Simulation summary

Compound, Case, Theory, Remark, "ΔE, separated reactants → adsorbed products [eV]", Reaction energy between isolated reactants and isolated products [eV], "Byproduct desorption energy, E_des [eV]"
amorphous HfO2 with 6.7 OH per nm² plus the O-MoOF3* groups left by O-H* + MoOF4 → O-MoOF3* + HF, "reaction MoOF3* + H2 → MoHOF2* + HF, supercell area of 1.19 nm²", rev-vdW-DF2//r2SCAN+rVV10, not checked against measurements; one patch of a glass that a learned potential made; the precursor's own reaction is doubtful, 0.88, 1.35, 0.47